compound  space group  functional  formation enthalpy [eV atom⁻¹]
LaRh3Ge2  P6/mmm  DFT (r2SCAN)  -0.89